DFT results

formula  space group  case  method  remark  result
acetic acid adsorbed on bare monoclinic HfO2(001)  -  coverage 0.95 per nm², intact  rev-vdW-DF2//r2SCAN+rVV10  the surface is metastable, as it has a lower form; at best metastable, as a reacted form is lower in r2SCAN+rVV10; a bond of the surface opens  adsorbate binding energy Eb (more negative = stronger binding) -2.45 eV
the reaction Ir(C2H4)2(Cp)* + O* → Ir(C2H4)2* + cyclo[CH(O)CHCHCHCH]* on Ir(211)  -  -  harmonic transition-state theory on r2SCAN+rVV10//rev-vdW-DF2  the same calculation in rev-vdW-DF2 missed its lab check on barriers; only an estimate, as no saddle converged  log10 of the forward rate constant in site⁻¹ s⁻¹ at 200 °C and unit coverages 2.4; log10 of the forward rate constant in site⁻¹ s⁻¹ at 300 °C and unit coverages 4.7; log10 of the forward rate constant in site⁻¹ s⁻¹ at 400 °C and unit coverages 6.4; log10(k_rev/s⁻¹) at 300 °C, per site at unit coverages -6.9
the reaction Al(CH3CH(CH2)CH3)3F* → Al(CH3CH(CH2)CH3)3* + F* on Al-terminated γ-TiAl(110)  -  -  rev-vdW-DF2  this method puts whole depositions too far uphill  reaction energy for separately adsorbed reactants and products 0.61 eV
2-atom Ru cluster on α-SiO₂(101) (cristobalite) with a surface F density of 4.9 nm⁻²  -  lowest form found, unreacted with the surface  HSE06+D3(BJ)//r2SCAN+rVV10  the same calculation in r2SCAN+rVV10 missed its lab check; rests on an intact structure that is metastable against reacting with the surface  cluster binding energy per atom vs. separated adatoms on the surface (positive = bound) 0.97 eV; E_(N−1) + E1 − EN (adsorbed clusters and isolated adatom) 1.93 eV; cluster binding energy per atom with respect to atoms in vacuum (> 0 if bound) 1.25 eV
Cl-covered RuAl(110) at a coverage of 8.0 Cl atoms/nm², starting from the clean surface  -  1.00 nm² cell  r2SCAN+rVV10  from a provisional projection; r2SCAN+rVV10's magnetism here may be an artefact  initial mean ICOHP of intact Al–Ru backbonds, surface Al later bonded to 1 added Cl -1.89 eV; post-modification mean ICOHP of surviving back bonds to Ru at surface Al bonded to 1 added Cl -1.79 eV
unpassivated clean GaN(112̄0) surface  -  reaction In(CH3)3(g) → In(CH3)2* + CH3* (dissociative adsorption; In(CH3)2 goes to the N atom and CH3 to the Ga atom) at two bonded surface atoms (bare Ga and bare N), 1.14 nm² cell  r2SCAN+rVV10  -  interatomic distance of the newly created In-N bond in the reaction product 2.16 angstrom; interatomic distance of the newly created C-Ga bond in the reaction product 1.98 angstrom
gaseous CoF2(OH)  -  name: difluoro(hydroxo)cobalt  ωB97X-D3(BJ)  -  zero-point energy correction 0.461 eV; lowest harmonic vibrational frequency 139 cm-1; highest harmonic frequency ω_max 3879 cm-1
gaseous CoO2  -  name: cobalt dioxide  r2SCAN-D4//ωB97X-D3(BJ)  the doublet is spin-contaminated, so the true gap may differ much; a ground state's spin is unsure  doublet-state electronic energy with respect to the quartet state 0.45 eV
CF₃CH₂OCF₂CHF₂ → CF₃CH₂OCF₂ + CHF₂ (gas phase)  -  parent molecule: 1,1,2,2-tetrafluoroethyl 2,2,2-trifluoroethyl ether  ωB97M-V//ωB97X-D3(BJ)  not checked against measurements  dissociation energy at 0 K 4.07 eV
amorphous phase of InGaZnO₄ (3 K/ps quench)  -  Ga atom (bonded to 4 O; 3.18 Å from the defect) at an O vacancy holding one H (charge -1; as H on metal; the missing O was bonded to 1 In, 1 Ga and 2 Zn; nearest metals Ga at 1.7 Å, Zn at 1.9 Å, In at 2.4 Å, Zn at 2.5 Å and Ga at 3.5 Å)  LAK on r2SCAN geometries  such values missed their lab check; a learned potential made the glass; it may ionize in a larger cell; metals trap two of the electrons, and in HSE06 such forms are almost never as stable as charge +1  ⁷¹Ga quadrupolar coupling constant C_Q 13.8 MHz
a-InGaZnO (In:Ga:Zn = 1:1:2)  -  O atom (bonded to 2 In and 2 Zn; 3.53 Å from the defect) at an O vacancy holding one H (charge -1; as H on metal; the missing O was bonded to 1 In, 1 Ga and 2 Zn; nearest metals Zn at 2.0 Å, Ga at 2.0 Å, In at 2.1 Å, Zn at 2.3 Å and Zn at 3.4 Å)  r2SCAN  such values missed their lab check; a learned potential made the glass; it may ionize in a larger cell; metals trap two of the electrons, and in HSE06 such forms are almost never as stable as charge +1  ¹⁷O quadrupolar coupling constant C_Q 3.75 MHz; electric field gradient asymmetry parameter 0.08
decomposition of surface-bound CH₃CH(CH₃)OH to surface-bound CH₃CH(CH₃)O and hydrogen adatom on Ru(0001)  -  -  harmonic transition-state theory on r2SCAN+rVV10//rev-vdW-DF2  the same calculation in rev-vdW-DF2 missed its lab check on barriers  log10 of the forward rate constant in s⁻¹ at 200 °C 7.1; log10 of the forward rate constant in s⁻¹ at 300 °C 8.1; log10 of the forward rate constant in s⁻¹ at 400 °C 8.8; log10(k_rev/s⁻¹) at 300 °C, per site at unit coverages 0.0; log10 of the probability of reaction per surface impingement from the gas at 300 °C 0.0
β-Si₃N₄(0001) (6.0 NH₂ nm⁻², 6.0 NH nm⁻²) covered with 1.3 nm⁻² of adsorbed HF  -  removal of one surface atom as NH3(g), 1.50 nm² cell  r2SCAN+rVV10  not checked against measurements; an upper bound  removal energy of the most easily removed site found, with surface species providing any ligands 0.47 eV
aluminum (Al)  Fm3̄m  cleavage along a (111) plane doped with Zn at Al sites, 3.63 Zn per nm² or 1 per 4 primitive cells of the plane, neutral cell, cut between atomic planes 2.30 Å apart  r2SCAN  -  normal traction Tn at rigid opening δ = 0.25 Å 10.8 GPa; normal traction Tn at rigid opening δ = 0.45 Å 13.2 GPa; normal traction Tn at rigid opening δ = 0.49 Å 13.2 GPa; normal traction Tn at rigid opening δ = 0.65 Å 12.5 GPa; normal traction Tn at rigid opening δ = 0.9 Å 10.1 GPa; normal traction Tn at rigid opening δ = 1.4 Å 5.72 GPa
adsorbed CH₂NH on W(110)  -  -  detailed balance with unit sticking on RPBE//rev-vdW-DF2  the same calculation in rev-vdW-DF2 missed its lab check on binding energies  log10 of the desorption rate constant in s⁻¹ at 200 °C -2.8; log10 of the desorption rate constant in s⁻¹ at 300 °C 0.8; log10 of the desorption rate constant in s⁻¹ at 400 °C 3.2
the reaction Mo(OH)Cl* → Mo(OH)* + Cl* on Mo/N-terminated β-Mo2N(001)  -  -  optB88-vdW//rev-vdW-DF2  this method puts whole depositions too far uphill  reaction energy for separately adsorbed reactants and products 0.51 eV
product complex of the gas-phase silylation ScCp3 + SiH4 → Sc(SiH3)Cp2 + CpH  -  singlet  ωB97X-D3(BJ)  -  scandium–carbon distance for the bond that the reaction cleaves 2.91 angstrom; Sc-C Mayer bond order (bond broken by the reaction) 0.31; hydrogen–silicon distance for the bond that the reaction cleaves 2.97 angstrom; H-Si Mayer bond order (bond broken by the reaction) 0.00; Sc–Si distance (bond formed in the reaction) 2.69 angstrom; Mayer bond order of the Sc–Si bond formed in the reaction 0.83
surface reaction AlH(CH₃)F_ads → Al(CH₃)F_ads + H_ads on IrAl(110), Al/Ir termination  -  -  optB88-vdW//rev-vdW-DF2  this method puts whole depositions too far uphill; a bond is so stretched that an adsorbate may be little more than its pieces  reaction energy for separately adsorbed reactants and products 0.05 eV
gas-phase dissociative ionization e⁻ + MoCpBr2 → MoBr2⁺ + Cp + 2 e⁻  -  -  ωB97M-V//ωB97X-D3(BJ)  not checked against measurements  thermochemical threshold Eth(0 K) 12.39 eV
gaseous BiH2(OMe)  -  -  PBE0-D3(BJ)  -  permanent electric dipole moment 1.59 D; E(HOMO) -7.48 eV; calculated ΔE_HOMO-LUMO 6.23 eV; E_ZPVE 141.2 kJ/mol; entropy at 298 K and standard pressure 318 J/(mol K); harmonic frequency of the mode with the highest IR intensity 1783 cm-1
silicon-I  -  complex of a Si self-interstitial and a substitutional Sn dopant (Siᵢ–Sn_{Si}), net spin 1 μB at charge +1 and 0 μB at charge 0, in a metastable form at charge +1  DD-r2SCAN  one charge is never the lowest (negative U); it has rearranged away from the named sites; the pair isn't bound at some charges; one vibration describes it poorly; such values missed their lab check  Huang–Rhys factor on the q = +1 potential energy surface, starting from the q = 0 structure 19; ħΩ (charge +1, +1/0 configuration coordinate) 32 meV; Huang–Rhys factor on the q = 0 potential energy surface, starting from the q = +1 structure 6.1; ħΩ (charge 0, +1/0 configuration coordinate) 20 meV; free-to-bound emission linewidth at 0 K (hole capture in charge state 0) 0.08 eV
the gas-phase dissociative electron attachment e⁻ + CF2ClBr → CF2Cl + Br⁻  -  -  PBE0-D3(BJ)//ωB97X-D3(BJ)  not checked against measurements  thermochemical threshold Eth(0 K) -0.58 eV
reaction acac* → CH3C(O)CHC(CH2)O* + H* on Si-terminated CoSi2(111)  -  acac: acetylacetonate  rev-vdW-DF2  this method missed its lab check  activation energy from the adsorbed reactant 0.60 eV
bulk solid phase of SnF₄  I4/mmm  etch reaction SnF4(s) + 2 Hhfac(g) → SnF2(hfac)2(g) + 2 HF(g)  r2SCAN+rVV10  -  energy of the overall reaction per atom removed 1.30 eV